Simulation summary

* CaInGe2Te4 (space group R-3m, #166), (01-18) surface plane: DFT-r2SCAN surface energy per unit area 0.2 J/m^2
* YNi2 (space group P6/mmm, #191): DFT-r2SCAN formation enthalpy -0.3 eV per atom
* Na2CaP2O7 (space group P-1, #2): DFT-r2SCAN mass density 2.74 g/cm3, energy above the lowest-energy combination of other phases 1 meV per atom, E_coh 5.26 eV per atom
* SrSc2AsS2 (space group P-3m1, #164): DFT-r2SCAN theoretical band gap Eg 0.0 eV
* HfIr (space group Cmcm, #63): DFT-r2SCAN mass density 17.26 g/cm3, energy above the lowest-energy combination of other phases -149 meV per atom, E_coh 7.80 eV per atom, DOS at the Fermi level 0.31 per eV per atom
* Mg3Hf4Co4Cu3Sb7 (space group R3, #146): DFT-r2SCAN formation enthalpy -0.4 eV per atom
* PbGaF7 (space group P3121): DFT-r2SCAN total magnetic moment per atom 0.0 μB per atom
* Na2CuAl3Si3 (space group Imm2, #44): DFT-r2SCAN mass density 2.73 g/cm3, energy above the lowest-energy combination of other phases 61 meV per atom, E_coh 3.52 eV per atom, DOS at the Fermi level 0.16 per eV per atom